First-principles data

Within GGA-PBE, CaFeO2 (space group Cmmm) (remark: not the ground state) is found to have a magnetic moment of 0.00 Bohr magnetons per atom.